NiGa$_{2}$S$_{4}$, neutral vacancy on the S sublattice (VS) (4-fold site) in a sheet, calculated in a cell of 28 atoms
functional: DFT-r2SCAN
remark: doubtful
work function Φ: 5.39 eV